Computed values

| Formula | Space group | Functional | E_onset (direct absorption, α = 1/μm) [eV] | Theoretical onset–gap separation (E_onset − E_gap) [eV] | E_onset (direct absorption, α = 10/μm) [eV] | Direct absorption coefficient at 589 nm [per μm] | Ideal solar conversion efficiency of a 0.5 micron thick PV cell without phonon-assisted absorption [%] |
|---|---|---|---|---|---|---|---|
| triclinic C17H16O3S | P-1 | r²SCAN+rVV10 shifted to the HSE06 gap | 3.91 | 0.04 | 4.37 | 0.00 | 0.1 |
| monoclinic K4U3O16As2 | P21/c | r²SCAN shifted to the HSE06 gap + spin-orbit coupling | 3.67 | 0.05 | 4.16 | 0.00 | 0.7 |
| rhombohedral LaNaTeS | R-3m | r²SCAN+rVV10 shifted to the HSE06 gap | 3.64 | 0.60 | 3.71 | 0.00 | 0.7 |
| SnBr4·5H2O | C2/c | r²SCAN+rVV10 shifted to the HSE06 gap | 3.66 | 0.10 | 4.19 | 0.00 | 0.7 |
| monoclinic C15H16O2 | P21 | r²SCAN+rVV10 shifted to the HSE06 gap | 5.08 | 0.23 | 6.55 | 0.00 | 0.0 |
| NaCuInCl6 | C2 | r²SCAN+rVV10 shifted to the HSE06 gap | 2.97 | 0.06 | 4.26 | 0.00 | 2.9 |
| hexagonal Ba7Cl2F12 | P-6 | r²SCAN shifted to the HSE06 gap | 7.92 | 0.32 | 8.69 | 0.00 | 0.0 |
| rhombohedral Ga3LiFr2F12 | R-3m | r²SCAN shifted to the HSE06 gap | 8.04 | 0.15 | 8.92 | 0.00 | 0.0 |
| monoclinic MoCa3O6 | P21/c | r²SCAN shifted to the HSE06 gap | 4.04 | 0.24 | 4.20 | 0.00 | 0.0 |
| tetragonal NbNa2FrO4 | I-42m | r²SCAN shifted to the HSE06 gap | 5.62 | 0.61 | 6.56 | 0.00 | 0.0 |
| triclinic ZnInF5·7H2O | P-1 | r²SCAN+rVV10 shifted to the HSE06 gap | 7.23 | 0.78 | 8.67 | 0.00 | 0.0 |
| RbGdZnSe3 | Cmcm | r²SCAN+rVV10 shifted to the HSE06 gap | 3.21 | 0.18 | 3.48 | 0.00 | 2.7 |
| monoclinic InEuGe2O7 | C2 | r²SCAN shifted to the HSE06 gap | 3.57 | 0.01 | 4.33 | 0.00 | 0.9 |
| triclinic C10H14MgN4O8 | P-1 | r²SCAN+rVV10 shifted to the HSE06 gap | 4.82 | 0.05 | 5.56 | 0.00 | 0.0 |
| BaSO3 | P21/m | r²SCAN shifted to the HSE06 gap | 5.94 | 0.09 | 6.55 | 0.00 | 0.0 |
| trigonal TlRb3Te2O8 | P-3m1 | r²SCAN shifted to the HSE06 gap | 3.98 | 0.52 | 4.02 | 0.00 | 0.0 |